BH adsorbed on Mo(110) precovered with 8.9 Cl per nm² (1.12 nm² cell) was studied in rev-vdW-DF2, where its net Bader charge of the adsorbate equals -0.50 e, its work function shift upon adsorption equals 0.05 eV and its highest unscaled harmonic adsorbate frequency ω_max equals 2509 1/cm.

the reaction Al(acac)* → Al* + acac* on Al-terminated θ-CuAl2(001) (acac: acetylacetonate) was studied in r2SCAN+rVV10//rev-vdW-DF2 (remark: this method puts whole depositions too far uphill; the surface itself rearranges), where its energy of reaction with all species adsorbed separately equals -0.44 eV.

Within r2SCAN+rVV10, one Mg atom on free-standing graphene with a four-atom hole (one C and its three neighbours) whose 6 rim atoms each carry one H (where it lands) (remark: this method missed its lab check) is found to have a d⊥ from the sheet mid-plane of 1.70 Å.

Within r2SCAN ΔSCF on r2SCAN+rVV10 geometries, a C atom (bonded to 3 H and N; one of 6 alike) of intact adsorbed SiH(NMe2)3 on bare (010) surface of NiSi (space group Pnma, b < a and b < c) (coverage 0.89 × 10¹⁴ cm⁻²) (remark: not checked against measurements; the thin slab distorts; the surface is metastable, as it has a lower form; at best metastable, as a reacted form is lower; the hole is probably overscreened in this small cell; a charge-transfer final state, so the main line may lie higher) is found to have an EB(C 1s) + Φ(adsorbate-free surface) − EB(C 1s, C bonded to 3 H and N in gas-phase SiH(NMe2)3) of 0.29 eV and a final-state (screening) part of the C 1s shift (relative to C bonded to 3 H and N in gaseous SiH(NMe2)3, after adding the adsorbate-free surface's work function) of -1.18 eV.

Within transition-state theory on HSE06-D3(BJ)//r2SCAN+rVV10, the reaction GeH3* + H* → GeH2* + H2(g) (elimination from an adsorbed fragment; the group's H leaves with the other site's H) at neighbouring atoms of two dimers in one row (Ge-GeH3 and Ge-H) on otherwise H-terminated Si(001)-(2×1) (in-plane supercell area 2.36 nm²) (remark: not checked against measurements) is found to have a log10(k/s⁻¹) at 400 °C of -1.6, a log10(k/s⁻¹) at 600 °C of 2.1, a log10(k/s⁻¹) at 800 °C of 4.5 and a log10(k/s⁻¹) at 1000 °C of 6.2.

(0001)-oriented wurtzite-type GaN between Ru(0001) electrodes at zero bias (8 cation planes thick, hcp Ru strained to fit the film, abrupt single-domain model) was studied in r2SCAN+rVV10 (remark: not checked against measurements), where its out-of-plane electric field E_film (negative if opposed to the polarization P) equals 3.1 MV/cm.

Within PBEsol, wurtzite GaN with In on 16.7% of the cation sites (stress-free, one quasi-random Ga40In8N48 cell) (remark: not checked against measurements) is found to have a longitudinal acoustic velocity along c (open circuit) of 7.45 km/s.

ZrRuAs [P-62m, no. 189] (DFT-r2SCAN optimised crystal structure) was studied in HSE06, where its product of bulk resistivity and electron mean free path for current along a, with constant mean free path equals 29.7 ×10⁻¹⁶ Ω m², its product of bulk resistivity and electron mean free path for current along c, with constant mean free path equals 11.1 ×10⁻¹⁶ Ω m² and its constant-mean-free-path ρλ (harmonic mean over the three principal axes) equals 19.0 ×10⁻¹⁶ Ω m².

Within rev-vdW-DF2, C2H4 on a (2×2)-O overlayer at hcp hollows on Ru(0001), θ_O = 1/4 ML (molecular adsorbate, areal density 0.99 nm⁻²) is found to have a closest bonding distance of adsorbate C to surface Ru of 2.29 Å.

adsorbed CCHCHC on Ir(111) with preadsorbed O at 3.9 atoms/nm² (slab cell with a surface area of 1.03 nm²) was studied in rev-vdW-DF2 (remark: this method missed its lab check on clean surfaces), where its formation energy referenced to gas-phase CH4 and H2 equals 4.22 eV and its ΔΔE_ads vs. clean surface (positive = weaker binding) equals 0.46 eV.

An O atom (bonded to 1 Ga and 3 Zn; 2.86 Å from the defect) at interstitial H (charge -1; as H on metal; nearest metals Zn at 1.6 Å, Zn at 1.7 Å, Zn at 2.9 Å, Ga at 3.0 Å and Zn at 3.2 Å) in amorphous Ga-Zn oxide (Ga:Zn = 1:2) was studied in LAK on r2SCAN geometries (remark: such values missed their lab check; a learned potential made the glass; usually not the lowest form at this charge), where its electric quadrupole coupling constant C_Q of the O-17 nucleus equals -1.95 MHz.

Within harmonic transition-state theory on r2SCAN+rVV10//rev-vdW-DF2, the conversion of Ta(CH3)2(NH)Cl2* + H* to Ta(CH3)(NH)Cl2* + CH4* on the N termination of ε-TaN(10-11) (remark: the same calculation in rev-vdW-DF2 missed its lab check on barriers; a lower path, on which other bonds change too, may exist; a reactant or product has no intact minimum) is found to have a log10 of the backward rate constant in site⁻¹ s⁻¹ at 300 °C and unit coverages of -9.4.

Within ωB97M-V//r2SCAN+rVV10, AlMe2(OiPr) adsorbed on hydroxylated monoclinic ZrO2(-111), with 4.5 bridging OH per nm² (coverage 0.75 per nm², intact) (remark: not checked against measurements; counts from the monomer, though the vapour can be largely dimers; a bond of the surface opens) is found to have a ΔE_ads (negative means binding) of -3.22 eV.

The tin-vacancy pair (Sn_Zn–Vac_Zn) in ZnO (charge +1, spin 1/2, about C1 symmetry, nucleus: O with 3 Zn at 2.00 to 2.01 Å, with the most spin) was studied in HSE06, where its ¹⁷O A-tensor eigenvalue of smallest magnitude equals 71.6 MHz, its ¹⁷O HFC principal value Aii (second largest in magnitude) equals 71.6 MHz, its ¹⁷O principal hyperfine coupling constant (largest in magnitude) equals -307 MHz and its A_iso^core(¹⁷O) equals 109 MHz.

Within HISS, an iridium atom occupying a gallium lattice site in InGaZnO4 [P2/m, no. 10] (ordered cation arrangement, net magnetization 1 μB (q = +1), 2 μB (q = 0)) (remark: such values missed their lab check) is found to have a vertical emission energy for radiative electron capture at charge state +1 of 0.15 eV, an optical ionization energy (vertical) for electron detrapping from charge 0 of 2.75 eV, a vertical photoluminescence energy for hole capture at charge 0 of 1.29 eV and a vertical absorption energy for exciting a valence band electron to the defect at charge +1 of 3.89 eV.

The mean spectrum of 8 random O atoms in amorphous oxide with a metal composition of In:Ga:Zn = 1:2:1 (no defects, quench #3, broadening = 1 eV, energy calibrated to expt. ZnO peak) was studied in r2SCAN with a full core hole (remark: not checked against measurements; a learned potential made the glass), where its O K-edge absorption intensity at the top of peak 1 of 2 (as a cross section) equals 1.06 Mb and its peak absorption cross section at the oxygen K edge (2nd peak out of 2) equals 0.76 Mb.